Simulation summary

Within r2SCAN+rVV10, TbBiSe3 (space group R3m) is found to have a cell volume per atom of 28.6 Å^3/atom.